Relaxed structures from a DFT study of CO adsorbed on Ni-terminated δ-Ni2Si(100) (axes b < a < c) precovered with 5.7 CO per nm²

They can include metastable forms and reference structures, such as a clean host or a free molecule. Learned potentials proposed many of the starting structures, and made any amorphous part.

A slab (C7Ni48O7Si24), relaxed in rev-vdW-DF2 with the first 32 atoms held:
86
Lattice="10.2355 0 0 -0.551 10.2207 0 0 0 22.5" pbc="T T F"
Ni 0.311 1.679 6
Ni 7.85 4.234 6
Ni 5.154 6.789 6
Ni 2.457 9.344 6
Ni 4.737 0.949 6.646
Ni 2.041 3.504 6.646
Ni 9.58 6.059 6.646
Ni 6.883 8.614 6.646
Si 9.008 0.055 6.872
Si 6.311 2.61 6.872
Si 3.615 5.165 6.872
Si 0.918 7.72 6.872
Si 2.542 1.332 7.232
Si -0.155 3.887 7.232
Si 7.384 6.443 7.232
Si 4.687 8.998 7.232
Ni 8.507 2.226 7.459
Ni 5.81 4.782 7.459
Ni 3.114 7.337 7.459
Ni 0.417 9.892 7.459
Ni 6.777 0.401 8.104
Ni 4.081 2.956 8.104
Ni 1.384 5.511 8.104
Ni 8.923 8.067 8.104
Ni 0.762 2.154 8.508
Ni 8.3 4.709 8.508
Ni 5.604 7.264 8.508
Ni 2.907 9.819 8.508
Ni 9.268 0.329 9.154
Ni 6.571 2.884 9.154
Ni 3.874 5.439 9.154
Ni 1.178 7.994 9.154
Si 5.001 1.228 9.3
Si 2.306 3.782 9.301
Si 9.846 6.342 9.298
Si 7.151 8.895 9.298
Si 8.758 2.481 9.732
Si 3.354 7.602 9.732
Si 0.65 10.139 9.744
Si 6.034 5.019 9.8
Ni 2.766 1.568 9.888
Ni 0.099 4.155 9.891
Ni 7.63 6.7 9.893
Ni 4.942 9.264 9.891
Ni 4.466 3.362 10.559
Ni 7.254 0.918 10.664
Ni 1.876 6.015 10.666
Ni 9.399 8.569 10.666
Ni 0.242 1.607 11.084
Ni 7.87 4.162 11.076
Ni 5.077 6.805 11.08
Ni 2.385 9.274 11.085
Ni 4.677 0.884 11.5
Ni 1.984 3.436 11.501
Ni 9.532 6.009 11.496
Ni 6.84 8.559 11.496
Si 8.361 10.177 12.149
Si 2.496 1.28 12.178
Si 6.215 2.507 12.161
Si -0.205 3.812 12.157
Ni 5.755 4.722 12.221
Si 3.518 5.062 12.169
Si 7.319 6.37 12.177
Si 0.825 7.619 12.15
Si 4.617 8.94 12.157
Ni 8.47 2.185 12.63
Ni 3.071 7.301 12.632
Ni 0.38 9.857 12.604
Ni 6.67 0.277 12.985
Ni 4.018 2.883 12.951
Ni 1.272 5.392 12.986
Ni 8.82 7.951 12.988
C 0.553 10.099 14.35
C 8.664 2.403 14.377
C 3.221 7.564 14.379
C 6.498 0.015 14.728
C 3.981 2.789 14.718
C 1.078 5.155 14.731
C 8.637 7.702 14.732
O 1.206 0.041 15.484
O 8.782 2.532 15.514
O 3.292 7.739 15.513
O 3.967 2.722 15.866
O 0.952 4.985 15.861
O 8.518 7.525 15.862
O 5.834 10.049 15.857

A slab (C7Ni48O7Si24), relaxed in rev-vdW-DF2 with the first 32 atoms held:
86
Lattice="10.2355 0 0 -0.551 10.2207 0 0 0 22.5" pbc="T T F"
Ni 0.311 1.679 6
Ni 7.85 4.234 6
Ni 5.154 6.789 6
Ni 2.457 9.344 6
Ni 4.737 0.949 6.646
Ni 2.041 3.504 6.646
Ni 9.58 6.059 6.646
Ni 6.883 8.614 6.646
Si 9.008 0.055 6.872
Si 6.311 2.61 6.872
Si 3.615 5.165 6.872
Si 0.918 7.72 6.872
Si 2.542 1.332 7.232
Si -0.155 3.887 7.232
Si 7.384 6.443 7.232
Si 4.687 8.998 7.232
Ni 8.507 2.226 7.459
Ni 5.81 4.782 7.459
Ni 3.114 7.337 7.459
Ni 0.417 9.892 7.459
Ni 6.777 0.401 8.104
Ni 4.081 2.956 8.104
Ni 1.384 5.511 8.104
Ni 8.923 8.067 8.104
Ni 0.762 2.154 8.508
Ni 8.3 4.709 8.508
Ni 5.604 7.264 8.508
Ni 2.907 9.819 8.508
Ni 9.268 0.329 9.154
Ni 6.571 2.884 9.154
Ni 3.874 5.439 9.154
Ni 1.178 7.994 9.154
Si 5.004 1.217 9.316
Si 2.303 3.788 9.306
Si 9.85 6.337 9.306
Si 7.137 8.895 9.316
Si 8.759 2.493 9.739
Si 6.058 5.05 9.741
Si 3.351 7.587 9.743
Si 0.671 10.153 9.741
Ni 2.8 1.597 9.902
Ni 0.092 4.147 9.917
Ni 7.634 6.715 9.902
Ni 4.917 9.24 9.912
Ni 7.23 0.879 10.51
Ni 4.525 3.477 10.641
Ni 9.419 8.538 10.641
Ni 1.859 6.012 10.668
Ni 0.249 1.613 11.109
Ni 7.789 4.168 11.108
Ni 5.093 6.735 11.076
Ni 2.406 9.28 11.076
Ni 4.709 0.877 11.54
Ni 1.976 3.442 11.506
Ni 9.521 5.99 11.507
Ni 6.814 8.582 11.54
Si 6.205 2.552 12.011
Si 8.405 10.166 12.013
Si 2.496 1.258 12.164
Si 9.995 3.796 12.209
Si 3.51 5.061 12.159
Si 7.313 6.393 12.164
Si 0.82 7.61 12.159
Si 4.656 8.964 12.226
Ni 8.423 2.138 12.512
Ni 5.763 4.756 12.6
Ni 3.079 7.3 12.603
Ni 0.394 9.843 12.601
Ni 6.788 0.412 12.94
Ni 3.98 2.844 12.977
Ni 1.269 5.389 12.986
Ni 8.816 7.96 12.977
C 7.77 1.455 14.189
C 5.984 4.933 14.35
C 3.258 7.492 14.356
C 0.563 10.069 14.35
C 3.757 2.663 14.727
C 1.05 5.155 14.729
C 8.649 7.726 14.727
O 7.91 1.609 15.338
O 6.12 5.052 15.485
O 3.363 7.604 15.496
O 0.679 10.207 15.486
O 3.593 2.539 15.858
O 0.898 4.992 15.856
O 8.536 7.554 15.858

A slab (C7Ni48O7Si24), relaxed in rev-vdW-DF2 with the first 32 atoms held:
86
Lattice="10.2355 0 0 -0.551 10.2207 0 0 0 22.5" pbc="T T F"
Ni 0.311 1.679 6
Ni 7.85 4.234 6
Ni 5.154 6.789 6
Ni 2.457 9.344 6
Ni 4.737 0.949 6.646
Ni 2.041 3.504 6.646
Ni 9.58 6.059 6.646
Ni 6.883 8.614 6.646
Si 9.008 0.055 6.872
Si 6.311 2.61 6.872
Si 3.615 5.165 6.872
Si 0.918 7.72 6.872
Si 2.542 1.332 7.232
Si -0.155 3.887 7.232
Si 7.384 6.443 7.232
Si 4.687 8.998 7.232
Ni 8.507 2.226 7.459
Ni 5.81 4.782 7.459
Ni 3.114 7.337 7.459
Ni 0.417 9.892 7.459
Ni 6.777 0.401 8.104
Ni 4.081 2.956 8.104
Ni 1.384 5.511 8.104
Ni 8.923 8.067 8.104
Ni 0.762 2.154 8.508
Ni 8.3 4.709 8.508
Ni 5.604 7.264 8.508
Ni 2.907 9.819 8.508
Ni 9.268 0.329 9.154
Ni 6.571 2.884 9.154
Ni 3.874 5.439 9.154
Ni 1.178 7.994 9.154
Si 5.01 1.226 9.319
Si 2.311 3.787 9.301
Si 9.848 6.345 9.301
Si 7.144 8.902 9.318
Si 8.763 2.496 9.729
Si 6.053 5.038 9.742
Si 3.353 7.589 9.742
Si 0.661 10.148 9.742
Ni 2.795 1.592 9.89
Ni 0.097 4.154 9.891
Ni 7.629 6.709 9.889
Ni 4.926 9.25 9.905
Ni 7.273 0.925 10.588
Ni 4.559 3.448 10.663
Ni 1.851 6.005 10.662
Ni 9.389 8.57 10.663
Ni 0.224 1.594 11.099
Ni 7.771 4.141 11.1
Ni 5.067 6.704 11.089
Ni 2.378 9.252 11.089
Ni 4.658 0.866 11.522
Ni 1.967 3.422 11.493
Ni 9.501 5.982 11.493
Ni 6.803 8.531 11.521
Si 2.459 1.242 12.15
Si 6.2 2.483 12.144
Si 3.499 5.035 12.148
Si 7.297 6.356 12.15
Si 0.795 7.597 12.148
Si 8.337 10.157 12.142
Si 9.99 3.792 12.156
Si 4.613 8.92 12.198
Ni 8.443 2.158 12.634
Ni 5.752 4.72 12.61
Ni 3.046 7.264 12.606
Ni 0.36 9.829 12.609
Ni 6.671 0.289 12.871
Ni 3.952 2.816 12.988
Ni 1.245 5.366 12.976
Ni 8.788 7.932 12.987
C 8.543 2.247 14.398
C 5.949 4.921 14.358
C 3.236 7.453 14.356
C 0.564 10.024 14.357
C 3.674 2.657 14.73
C 0.998 5.117 14.711
C 8.629 7.661 14.731
O 8.609 2.3 15.546
O 6.07 5.048 15.495
O 3.348 7.561 15.496
O 0.697 10.14 15.494
O 0.816 4.94 15.833
O 3.473 2.548 15.858
O 8.517 7.47 15.86

A slab (C6Ni48O6Si24), relaxed in rev-vdW-DF2 with the first 32 atoms held:
84
Lattice="10.2355 0 0 -0.551 10.2207 0 0 0 22.5" pbc="T T F"
Ni 0.311 1.679 6
Ni 7.85 4.234 6
Ni 5.154 6.789 6
Ni 2.457 9.344 6
Ni 4.737 0.949 6.646
Ni 2.041 3.504 6.646
Ni 9.58 6.059 6.646
Ni 6.883 8.614 6.646
Si 9.008 0.055 6.872
Si 6.311 2.61 6.872
Si 3.615 5.165 6.872
Si 0.918 7.72 6.872
Si 2.542 1.332 7.232
Si -0.155 3.887 7.232
Si 7.384 6.443 7.232
Si 4.687 8.998 7.232
Ni 8.507 2.226 7.459
Ni 5.81 4.782 7.459
Ni 3.114 7.337 7.459
Ni 0.417 9.892 7.459
Ni 6.777 0.401 8.104
Ni 4.081 2.956 8.104
Ni 1.384 5.511 8.104
Ni 8.923 8.067 8.104
Ni 0.762 2.154 8.508
Ni 8.3 4.709 8.508
Ni 5.604 7.264 8.508
Ni 2.907 9.819 8.508
Ni 9.268 0.329 9.154
Ni 6.571 2.884 9.154
Ni 3.874 5.439 9.154
Ni 1.178 7.994 9.154
Si 4.997 1.223 9.306
Si 2.306 3.781 9.3
Si 9.845 6.339 9.293
Si 7.145 8.893 9.299
Si 3.346 7.592 9.736
Si 0.659 10.138 9.735
Si 8.737 2.463 9.796
Si 6.033 5.025 9.796
Ni 2.772 1.573 9.895
Ni 0.096 4.152 9.893
Ni 7.635 6.707 9.893
Ni 4.916 9.24 9.895
Ni 7.161 0.826 10.564
Ni 4.485 3.362 10.565
Ni 1.879 6.019 10.672
Ni 9.403 8.587 10.671
Ni 0.332 1.613 11.073
Ni 7.884 4.27 11.055
Ni 5.084 6.806 11.076
Ni 2.392 9.278 11.08
Ni 4.677 0.883 11.514
Ni 1.999 3.465 11.502
Ni 9.562 6.039 11.496
Ni 6.848 8.568 11.501
Si 2.508 1.292 12.187
Ni 8.455 2.187 12.232
Si 6.213 2.505 12.181
Si -0.194 3.83 12.178
Ni 5.773 4.727 12.233
Si 3.536 5.083 12.167
Si 7.329 6.399 12.178
Si 0.843 7.641 12.16
Si 4.651 8.96 12.187
Si 8.379 10.192 12.161
Ni 3.092 7.321 12.633
Ni 0.399 9.871 12.632
Ni 6.73 0.333 12.951
Ni 4.017 2.903 12.951
Ni 1.289 5.414 12.995
Ni 8.833 7.964 12.994
C 3.27 7.578 14.377
C 0.603 10.098 14.377
C 6.67 0.25 14.717
C 3.958 2.818 14.717
C 1.085 5.199 14.742
C 8.657 7.721 14.74
O 1.282 0.017 15.511
O 3.368 7.752 15.51
O 6.635 0.191 15.864
O 3.921 2.758 15.865
O 0.949 5.047 15.873
O 8.539 7.551 15.871
